DFT results

- AgCu$_5$Zn$_4$ [P4/mmm, #123]: DFT (PBEsol) lowest optical phonon frequency at Γ (imaginary shown as negative) 69.15 1/cm
- Ti$_3$In [Fm$\bar{3}$m, #225], neutral interstitial nitrogen atom, supercell size: 32 atoms, chemical potential limit: Ti-rich: r²SCAN+rVV10 (remark: doubtful: it includes the strain energy of another functional's geometry) defect formation energy -2.70 eV
- roterbärite (CuPdBiSe$_3$), (010) slab, 11.9-Å-thick slab: r2SCAN meta-GGA surface formation energy 0.55 J m-2
- ScFe4Si2 [P42/mnm], neutral Fe vacancy, 28-atom cell, from the pure elements: MACE-MPA-0 (machine-learned potential) defect formation energy 1.51 eV
- CsRbAuCl [R3m, #160]: r²SCAN+D3(BJ) E$_f$ -1.25 eV per atom
- MgAl2O4 [Cmcm], Ru substituting for Al, 1 in 12: r²SCAN+D3(BJ) net spin magnetization integrated over the cell 1 μB, maximum local spin moment 0.674 μB
- Pt$_2$Pd$_8$Bi [C2/m, #12], (100) slab, 20.7-Å-thick slab: DFT-LDA calculated energy gap 0.00 eV
- ScZrRuIr [F$\bar{4}$3m, #216]: DFT (PBEsol) Poisson's ratio (Voigt–Reuss–Hill average) 0.306, v$_L$ (polycrystal) 5.327 km/s, S-wave velocity of the polycrystalline material 2.819 km/s, θ$_D$^el 367.8 K